DFT-r2SCAN predicts that interstitial He in monoclinic CoGe (C2/m) has an interstitial helium binding energy of -2.14 eV, a change in cell volume induced by one extra helium atom of 8.9 Å^3 and a change in total magnetization of the cell upon insertion of one He atom of 6.46 Bohr magnetons.
DFT-r2SCAN gives interstitial He in ScGa2 (Imma) (remark: in a cell of 12 atoms) an interstitial helium binding energy of -2.24 eV and a change in cell volume induced by one extra helium atom of 13.0 Å^3.
DFT-r2SCAN gives helium in an interstitial position (Heᵢ) in TaRu₇ (P6̄m2) an interstitial helium binding energy of -4.35 eV, a change in cell volume induced by one extra helium atom of 6.4 Å^3 and a change in total magnetization of the cell upon insertion of one He atom of 0.00 Bohr magnetons.
DFT-r2SCAN predicts that interstitial He in Co2AlSi2 (P-3m1) has an interstitial helium binding energy of -1.98 eV, a change in cell volume induced by one extra helium atom of 3.8 Å^3 and a change in total magnetization of the cell upon insertion of one He atom of 0.00 Bohr magnetons.
DFT-r2SCAN predicts that helium in an interstitial position (Heᵢ) in Pd₇SnP₂ (I4/mmm) (remark: in a cell of 20 atoms) has an interstitial helium binding energy of -1.32 eV and a change in cell volume induced by one extra helium atom of 5.9 Å^3.
DFT-r2SCAN predicts that helium in an interstitial position (Heᵢ) in ZnZr₈N₄ (I4/m) has an interstitial helium binding energy of -2.36 eV, a change in cell volume induced by one extra helium atom of 5.5 Å^3 and a change in total magnetization of the cell upon insertion of one He atom of 0.00 Bohr magnetons.
DFT-r2SCAN predicts that helium in an interstitial position (Heᵢ) in ErNi₄In (F4̄3m) (remark: 4f moments left out) has an interstitial helium binding energy of -3.59 eV, a change in cell volume induced by one extra helium atom of 9.0 Å^3 and a change in total magnetization of the cell upon insertion of one He atom of 0.00 Bohr magnetons.
DFT-r2SCAN gives helium in an interstitial position (Heᵢ) in TaNb₂B₄ (Immm) an interstitial helium binding energy of -5.76 eV, a change in cell volume induced by one extra helium atom of 5.2 Å^3 and a change in total magnetization of the cell upon insertion of one He atom of 0.00 Bohr magnetons.
DFT-r2SCAN predicts that helium in an interstitial position (Heᵢ) in Sc₄S (R3̄m) has an interstitial helium binding energy of -1.49 eV, a change in cell volume induced by one extra helium atom of 3.7 Å^3 and a change in total magnetization of the cell upon insertion of one He atom of 6.02 Bohr magnetons.
DFT-r2SCAN predicts that helium in an interstitial position (Heᵢ) in L12 zirconium trialuminide has an interstitial helium binding energy of -2.66 eV, a change in cell volume induced by one extra helium atom of 8.3 Å^3 and a change in total magnetization of the cell upon insertion of one He atom of 0.00 Bohr magnetons.
DFT-r2SCAN predicts that helium in an interstitial position (Heᵢ) in ZrNbAl₆ (P4/mmm) has an interstitial helium binding energy of -3.47 eV, a change in cell volume induced by one extra helium atom of 9.2 Å^3 and a change in total magnetization of the cell upon insertion of one He atom of 0.00 Bohr magnetons.
DFT-r2SCAN gives interstitial He in Mo4N3 (Imm2) an interstitial helium binding energy of -4.92 eV, a change in cell volume induced by one extra helium atom of 6.1 Å^3 and a change in total magnetization of the cell upon insertion of one He atom of 0.00 Bohr magnetons.
DFT-r2SCAN predicts that helium in an interstitial position (Heᵢ) in Hf₂Ti₃N₄ (P3̄m1) has an interstitial helium binding energy of -2.56 eV, a change in cell volume induced by one extra helium atom of 3.6 Å^3 and a change in total magnetization of the cell upon insertion of one He atom of 0.00 Bohr magnetons.
DFT-r2SCAN gives helium in an interstitial position (Heᵢ) in GaAl₃O₆ (R3̄) an interstitial helium binding energy of -2.04 eV, a change in cell volume induced by one extra helium atom of 3.1 Å^3 and a change in total magnetization of the cell upon insertion of one He atom of 0.00 Bohr magnetons.
DFT-r2SCAN gives helium in an interstitial position (Heᵢ) in monoclinic Nb₆C₅ (remark: with a doubt in its output) an interstitial helium binding energy of -3.35 eV.
DFT-r2SCAN predicts that interstitial He in rock-salt VC (Fm-3m) has an interstitial helium binding energy of -6.46 eV, a change in cell volume induced by one extra helium atom of 9.1 Å^3 and a change in total magnetization of the cell upon insertion of one He atom of 0.00 Bohr magnetons.
DFT-r2SCAN gives interstitial He in NiRhAs (P4/nmm) an interstitial helium binding energy of -3.48 eV, a change in cell volume induced by one extra helium atom of 9.1 Å^3 and a change in total magnetization of the cell upon insertion of one He atom of 0.00 Bohr magnetons.
DFT-r2SCAN gives helium in an interstitial position (Heᵢ) in Mg₂Ag₅Sn (Pbam) an interstitial helium binding energy of -2.38 eV, a change in cell volume induced by one extra helium atom of 14.0 Å^3 and a change in total magnetization of the cell upon insertion of one He atom of 0.00 Bohr magnetons.
DFT-r2SCAN gives helium in an interstitial position (Heᵢ) in Hf₃Ge₂ (P4/mbm) an interstitial helium binding energy of -2.43 eV, a change in cell volume induced by one extra helium atom of 3.5 Å^3 and a change in total magnetization of the cell upon insertion of one He atom of 0.00 Bohr magnetons.
DFT-r2SCAN gives helium in an interstitial position (Heᵢ) in Zr₄GaC₂ (Cmcm) an interstitial helium binding energy of -2.18 eV, a change in cell volume induced by one extra helium atom of 2.3 Å^3 and a change in total magnetization of the cell upon insertion of one He atom of 0.00 Bohr magnetons.
DFT-r2SCAN predicts that helium in an interstitial position (Heᵢ) in Sc₃C₄ (P4/mnc) has an interstitial helium binding energy of -2.04 eV, a change in cell volume induced by one extra helium atom of 7.0 Å^3 and a change in total magnetization of the cell upon insertion of one He atom of 0.00 Bohr magnetons.
DFT-r2SCAN predicts that helium in an interstitial position (Heᵢ) in MoPd₁₂ (Im3̄) (remark: with a doubt in its output) has an interstitial helium binding energy of -2.51 eV.
DFT-r2SCAN gives interstitial He in LaMgGeSi (I41/amd) an interstitial helium binding energy of -1.82 eV, a change in cell volume induced by one extra helium atom of 8.1 Å^3 and a change in total magnetization of the cell upon insertion of one He atom of 0.00 Bohr magnetons.
DFT-r2SCAN gives helium in an interstitial position (Heᵢ) in V₅C₂ (C2/m) (remark: in a cell of 14 atoms) an interstitial helium binding energy of -3.26 eV and a change in cell volume induced by one extra helium atom of 5.4 Å^3.
DFT-r2SCAN gives helium in an interstitial position (Heᵢ) in Sc₅HfN₄ (C2/m) an interstitial helium binding energy of -1.99 eV, a change in cell volume induced by one extra helium atom of 3.9 Å^3 and a change in total magnetization of the cell upon insertion of one He atom of 0.00 Bohr magnetons.
DFT-r2SCAN predicts that interstitial He in NiAs-type VP (P63/mmc) has an interstitial helium binding energy of -3.74 eV, a change in cell volume induced by one extra helium atom of 11.9 Å^3 and a change in total magnetization of the cell upon insertion of one He atom of 0.13 Bohr magnetons.
DFT-r2SCAN gives helium in an interstitial position (Heᵢ) in Fe₅Al (C2/m) an interstitial helium binding energy of -4.09 eV, a change in cell volume induced by one extra helium atom of 8.7 Å^3 and a change in total magnetization of the cell upon insertion of one He atom of 0.49 Bohr magnetons.
DFT-r2SCAN predicts that helium in an interstitial position (Heᵢ) in Sc₄CuGa₃ (R3̄m) (remark: in a cell of 24 atoms) has an interstitial helium binding energy of -2.40 eV and a change in cell volume induced by one extra helium atom of 8.6 Å^3.
DFT-r2SCAN gives helium in an interstitial position (Heᵢ) in KRh₂Ge₂ (I4/mmm) an interstitial helium binding energy of -0.88 eV and a change in cell volume induced by one extra helium atom of 19.7 Å^3.
DFT-r2SCAN gives interstitial He in Y4C7 (P21/c) an interstitial helium binding energy of -1.23 eV, a change in cell volume induced by one extra helium atom of 4.7 Å^3 and a change in total magnetization of the cell upon insertion of one He atom of 0.00 Bohr magnetons.
DFT-r2SCAN gives helium in an interstitial position (Heᵢ) in Ti₂C (dititanium carbide) (Fd3̄m) an interstitial helium binding energy of -2.13 eV, a change in cell volume induced by one extra helium atom of 3.5 Å^3 and a change in total magnetization of the cell upon insertion of one He atom of 0.00 Bohr magnetons.
DFT-r2SCAN predicts that interstitial He in Sc2Fe2C3 (C2/m) (remark: in a cell of 28 atoms) has an interstitial helium binding energy of -1.55 eV and a change in cell volume induced by one extra helium atom of 6.6 Å^3.